Computed values

We ran harmonic transition-state theory on RPBE//rev-vdW-DF2 on the reaction Mo(CH2CHCH2)Cp(CO)2* + H* → MoCp(CO)2* + CH3CHCH2* on Mo(321) (remark: an adsorbate's ring lies on the surface, and has nearly left its metal; the saddle is only one stage's, and another may be higher; the barrier may be far too high, as the path may not begin at the reactant's lowest pose; DFT didn't follow the whole path) and found that its log10 k_fwd (s⁻¹ per site, unit coverages) at 200 °C is 3.2, its log10 k_fwd (s⁻¹ per site, unit coverages) at 300 °C is 5.2 and its log10 k_fwd (s⁻¹ per site, unit coverages) at 400 °C is 6.6.
When the reaction Ni(CH2CHCH2)(Cp)* → Ni(Cp)* + CH2CHCH2* on Al/Ni-terminated NiAl(110) precovered with 4.3 C2H5 per nm² (in-plane cell area 0.94 nm²) is calculated with harmonic transition-state theory on r2SCAN+rVV10//rev-vdW-DF2 (remark: the same calculation in rev-vdW-DF2 missed its lab check on clean surfaces' barriers; the layer rearranges into a higher form than its reference, and a lower one may exist; DFT didn't follow the whole path; may be too fast, as any rise to the separated fragments isn't counted), the 200 °C forward rate constant, log10(k/s⁻¹) is -5.0, the 300 °C forward rate constant, log10(k/s⁻¹) is -2.0, the 400 °C forward rate constant, log10(k/s⁻¹) is 0.1 and the log10 of the reactive uptake coefficient at 300 °C, excluding site blocking by the layer is -13.4.
We ran harmonic transition-state theory on RPBE//rev-vdW-DF2 on the reaction BH* → B* + H* on Rh(100) (remark: the saddle is mainly another motion than the bond's breaking) and found that its 200 °C forward rate constant, log10(k/s⁻¹) is 12.7, its 300 °C forward rate constant, log10(k/s⁻¹) is 12.7, its 400 °C forward rate constant, log10(k/s⁻¹) is 12.7 and its log10(k_rev/s⁻¹) at 300 °C, per site at unit coverages is 10.0.
We ran harmonic transition-state theory on r2SCAN+rVV10//rev-vdW-DF2 on the dissociation of adsorbed CHCHCCHCH into adsorbed CHCHCCHC and H on Ir(100) (remark: the same calculation in rev-vdW-DF2 missed its lab check on barriers) and found that its 200 °C forward rate constant, log10(k/s⁻¹) is 1.7, its 300 °C forward rate constant, log10(k/s⁻¹) is 3.8, its 400 °C forward rate constant, log10(k/s⁻¹) is 5.2 and its log10(k_rev/s⁻¹) at 300 °C, per site at unit coverages is 5.7.
We ran harmonic transition-state theory on rev-vdW-DF2 on CHOH* → HCO* + H* on the Mo/Si-terminated (110) surface of tetragonal MoSi2 (remark: this method missed its lab check on barriers) and found that its 200 °C forward rate constant, log10(k/s⁻¹) is 10.1, its 300 °C forward rate constant, log10(k/s⁻¹) is 10.6, its 400 °C forward rate constant, log10(k/s⁻¹) is 10.9 and its log10(k_rev/s⁻¹) at 300 °C, per site at unit coverages is 0.5.
We ran harmonic transition-state theory on optB88-vdW//rev-vdW-DF2 on the reaction Ru(CH3)Cp(CO)2* → RuCp(CO)2* + CH3* on Ru(0001) precovered with 6.3 CH3 per nm² (in-plane cell area 1.59 nm²) (remark: the same calculation in rev-vdW-DF2 missed its lab check on clean surfaces' barriers; the layer rearranges into a higher form than its reference, and a lower one may exist; the search may have missed a lower arrangement of the layer; may be too fast, as any rise to the separated fragments isn't counted) and found that its 200 °C forward rate constant, log10(k/s⁻¹) is 3.9, its 300 °C forward rate constant, log10(k/s⁻¹) is 5.4 and its 400 °C forward rate constant, log10(k/s⁻¹) is 6.5.
When the reaction SiH3N(CH3)2* → N(CH3)2* + SiH3* on Ni/Si-terminated NiSi(111) precovered with 1.9 (EtCp) per nm² (in-plane cell area 1.54 nm²) is calculated with harmonic transition-state theory on optB88-vdW//rev-vdW-DF2 (remark: the same calculation in rev-vdW-DF2 missed its lab check on clean surfaces' barriers; may be too fast, as any rise to the separated fragments isn't counted), the 200 °C forward rate constant, log10(k/s⁻¹) is 9.3, the 300 °C forward rate constant, log10(k/s⁻¹) is 9.9 and the 400 °C forward rate constant, log10(k/s⁻¹) is 10.2.
When the reaction CH2C(C)CH* → CH2CC* + CH* on Al-terminated RuAl(100) precovered with 1.9 tmm per nm² (1.07 nm² cell, tmm: trimethylenemethane) is calculated with harmonic transition-state theory on RPBE//rev-vdW-DF2 (remark: the barrier may be far too high, as the path may not begin at the reactant's lowest pose), the 200 °C forward rate constant, log10(k/s⁻¹) is -3.3, the 300 °C forward rate constant, log10(k/s⁻¹) is -0.4, the 400 °C forward rate constant, log10(k/s⁻¹) is 1.7 and the log10(k_rev/s⁻¹) at 300 °C, per site at unit coverages is 0.2.
We ran harmonic transition-state theory on RPBE//rev-vdW-DF2 on the reaction Al(iPr-amd)I* → AlI* + iPr-amd* on Al-terminated Ni2Al3(10-11) (iPr-amd: N,N'-diisopropylacetamidinate) and found that its 200 °C forward rate constant, log10(k/s⁻¹) is -0.4, its 300 °C forward rate constant, log10(k/s⁻¹) is 2.0, its 400 °C forward rate constant, log10(k/s⁻¹) is 3.7 and its log10(k_rev/s⁻¹) at 300 °C, per site at unit coverages is -7.9.
When Si(CH3)2* → SiCH3* + CH3* on the Al/Cu-terminated θ-CuAl2(101) surface is calculated with harmonic transition-state theory on RPBE//rev-vdW-DF2, the 200 °C forward rate constant, log10(k/s⁻¹) is 1.2, the 300 °C forward rate constant, log10(k/s⁻¹) is 3.0, the 400 °C forward rate constant, log10(k/s⁻¹) is 4.4 and the log10(k_rev/s⁻¹) at 300 °C, per site at unit coverages is 3.1.
We ran harmonic transition-state theory on optB88-vdW//rev-vdW-DF2 on the reaction ZrCp2Cl2* + H* → ZrCpCl2* + CpH* on Al-terminated D023-ZrAl3(110) (remark: the same calculation in rev-vdW-DF2 missed its lab check on barriers; a lower path, on which other bonds change too, may exist; only an estimate, as no saddle converged) and found that its log10 k_fwd (s⁻¹ per site, unit coverages) at 200 °C is -3.3, its log10 k_fwd (s⁻¹ per site, unit coverages) at 300 °C is -0.5, its log10 k_fwd (s⁻¹ per site, unit coverages) at 400 °C is 1.5 and its log10(k_rev/s⁻¹) at 300 °C, per site at unit coverages is -1.8.
We ran harmonic transition-state theory on rev-vdW-DF2 on bond scission in SiF2N(CH3)2* yielding SiFN(CH3)2* + F* on Si-terminated HfSi(210) (axes chosen so that b < c < a) (remark: this method missed its lab check on barriers) and found that its 200 °C forward rate constant, log10(k/s⁻¹) is 10.3, its 300 °C forward rate constant, log10(k/s⁻¹) is 10.8, its 400 °C forward rate constant, log10(k/s⁻¹) is 11.2 and its log10(k_rev/s⁻¹) at 300 °C, per site at unit coverages is 8.4.